Crystal  Case  Theory  Remark  Result
the aqueous reaction H3PO4 + H8O12Si4 (SMILES O[Si]1(O)O[Si](O)(O)O[Si](O)(O)O[Si](O)(O)O1) → Si(OH)2(OP(O)(OH)2)(OSi(OH)2(OSi(OH)2(OSi(OH)3)))  undissociated molecules at 1 mol/L in pure water, no explicit solvent  ωB97M-V/C-PCM//B3LYP-D4  checked against only a few measurements  free energy of reaction ΔG_r (T = 25 °C) -2.1 kJ/mol
gaseous ZnMe  name: methylzinc  CCSD(T)//ωB97X-D3(BJ)  not checked against measurements  IE_v 7.30 eV; adiabatic IE 7.24 eV; vertical electron affinity EA_v 0.79 eV; AEA 0.86 eV; VDE (anion) 0.90 eV
clean (100) surface of tungsten  one impact of a neutral 25 eV He atom, incident along the normal, on a line that passes 1.65 Å from W at the top and 1.80 Å from W at the top, slab at 0 K  r²SCAN molecular dynamics  not checked against measurements; one trajectory, not a mean  number of slab bonds that remain broken 0.00
adsorbate-free Ru(0001)  N atom (bonded to 3 H, and to Ru of the surface) of intact adsorbed NH3, coverage = 0.99/nm2  r²SCAN on r²SCAN+rVV10 geometries  -  ground-state Bader charge of N -1.22 e; N Bader charge (core-hole state, incl. hole charge) -1.40 e; extra electrons in the adsorbate's Bader volumes with the core hole relative to the ground state (overestimate of charge transfer) 0.50
the gas-phase dissociative ionization e⁻ + Mo(CO)3(PMe3) → Mo(CO)2(PMe3) + CO⁺ + 2 e⁻  -  ωB97M-V//ωB97X-D3(BJ)  not checked against measurements  0 K thermochemical limit for the reaction 16.00 eV
rearranged form of amorphous SiO2 with F, after replacing 2.1 O per nm² by 2 F each  reaction O(surface) + F2(g) → 2 F(surface) + 1/2 O2(g), 1.45 nm² cell  rev-vdW-DF2//r²SCAN+rVV10  not checked against measurements; one patch of a glass that a learned potential made  integral reaction energy at this coverage, averaged from zero coverage -4.02 eV
(B_Ga + Sc_Ga) pair at the 180° (10-10) DW in wz-GaN  zigzag 180° wall of IDB* type, supercell charge 0, defect coordinates (0.333, 0.667, 0), (-0.333, 0.333, -0.5) in the cell of the non-polar parent, A = 99 Å² per defect  r²SCAN+rVV10  -  shortest bond distance around Sc in the more stable domain 2.04 Å; Bader partial charge of the scandium atom in its preferred domain 1.90 e
gas-phase dissociation VEtCl3⁻ → VEtCl2 + Cl⁻  -  ωB97M-V//ωB97X-D3(BJ)  not checked against measurements  ΔE_diss(0 K) 3.03 eV
(0001) face of beta-Si3N4 carrying 6.0 NH2 sites and 6.0 NH sites per nm²  gain peak (mostly the antisymmetric C-H stretch of CH3 bonded to Si) in the infrared difference spectrum (after less before, reacting groups only, field normal to the surface, 20 cm-1 line width) of the step N-H* + SiMe3(NMe2) → N-SiMe2(NMe2)* + CH4, 1.5 nm² surface cell  r²SCAN+rVV10  such values missed their lab check in r2SCAN+rVV10; the product may have lower forms  vibrational frequency in the harmonic approximation 3092 cm^-1
amorphous indium gallium zinc oxide with an atomic ratio of In:Ga:Zn = 4:2:3  Zn atom (bonded to 4 O; 2.00 Å from the defect) at an O vacancy (charge +2; the missing O was bonded to 2 In, 1 Ga and 1 Zn; nearest metals Zn at 2.0 Å, In at 2.2 Å, Ga at 2.3 Å, In at 2.6 Å and Zn at 3.1 Å)  r2SCAN meta-GGA  such values missed their lab check; a learned potential made the glass  C_Q(⁶⁷Zn) 18.4 MHz; η (EFG) 0.37
H at the Σ11 (113)[1-10] symmetric tilt grain boundary of fcc Cu  Γ = 1/0.85 atoms/nm²  RPBE  only its sign in r2SCAN was checked against measurements  change in ideal work of separation per segregant atom, Rice-Wang thermodynamic model, segregant at its most favourable site on either fracture surface (negative if embrittling) -0.57 eV
clean m-HfO2(-111)  Cl atom (bonded to Hf of the surface) of reacted HCl (split into Cl (on Hf) and H (on O)), coverage = 0.76/nm2  PBEsol ΔSCF on r²SCAN+rVV10 geometries  not checked against measurements; other products may be lower  Cl 2p3/2 binding energy minus that of Cl bonded to H in gaseous HCl -3.92 eV